According to DFT (r2SCAN), Pt₆Si₅ (space group P2₁/m) has a mean atomic volume of 15.3 Å^3/atom.

According to r²SCAN+rVV10, Cs2ZnInBi2 (space group P-4m2) has a mean atomic volume of 38.3 Å^3/atom.